With HSE06 on r2SCAN geometries, we obtain for a Zn atom (bonded to 4 O; 2.58 Å from the defect) at an O vacancy with one H 2.3 Å away (charge -1; as H on metal; the missing O was bonded to 3 In and 1 Ga; the metals nearest to the vacant site are In at 1.9 Å, In at 1.9 Å, Ga at 2.1 Å, In at 2.6 Å and Ga at 3.6 Å) in InGaZnO4 with an amorphous structure (remark: such values missed their lab check; a learned potential made the glass; it may ionize in a larger cell; metals trap two of the electrons, and in HSE06 such forms are almost never as stable as charge +1) a ⁶⁷Zn quadrupole coupling constant (C_Q) of 30.7 MHz.
Calculations on MoF6* → MoF5* + F* on I-precovered, Si-terminated Mo3Si(110) (5.2 I/nm²) (in-plane cell area 1.35 nm²) with optB88-vdW//rev-vdW-DF2 (remark: the same calculation in rev-vdW-DF2 missed its lab check on clean surfaces' barriers; any barrier to entering the layer is left out) yield a transition-state level on the energy profile, with the gas-phase reactant as zero of -1.46 eV.
Calculations on the Si_C–Ti_Si pair in 4H-SiC (4H polytype, charge -1, spin 1/2, on the quasi-cubic site of C and the quasi-cubic site of Si, about Cs symmetry, nucleus: Ti with 4 C at 1.98 to 2.36 Å and 3 Si at 2.35 to 2.64 Å, part of the defect and with the most spin) with PBEsol on HSE06 geometries (remark: transition-metal guests' couplings missed their lab check; much of the isotropic part may be the PAW potential's error; the orbital term is left out, and may be large) yield an isotropic hyperfine parameter a for ⁴⁷Ti of 12.2 MHz.
With binary-encounter-Bethe (BEB) theory on G0W0 levels//ωB97X-D3(BJ), we obtain for gaseous AsEt3 (name: triethylarsine) (remark: not checked against measurements) a k_ion (Maxwellian electrons, kBT = 2 eV) of 7.6e-16 m³/s, a k_ion (Maxwellian electrons, kBT = 3 eV) of 5.5e-15 m³/s, a k_ion (Maxwellian electrons, kBT = 5 eV) of 3.4e-14 m³/s and a k_ion (Maxwellian electrons, kBT = 10 eV) of 1.7e-13 m³/s.